DFT results

Within PBEsol, Cu substituting for Mg in Mg2V2O7 (C2/c) (1 in 8) (remark: doubtful) is found to have a calculated maximum gap around the Fermi energy of 1.409 eV.
Within HSE06, a Si substitutional on N (site 2 of 3) in N₃WY (Pm) (substitution level 1/21) is found to have a calculated maximum gap around the Fermi energy of 0.569 eV and a calculated energy of the lowest unoccupied state relative to the highest occupied state of 0.000 eV.
A Bi substitutional on S in Ga₄SSe₃ (C2/m) (substitution level 1/4) was studied in r2SCAN+D4 (remark: doubtful), where its calculated maximum gap around the Fermi energy equals 0.907 eV.
Within r2SCANh, B₂Li₂S₅ (Cmcm) is found to have a calculated maximum gap around the Fermi energy of 3.396 eV and a calculated energy of the lowest unoccupied state relative to the highest occupied state of 3.396 eV.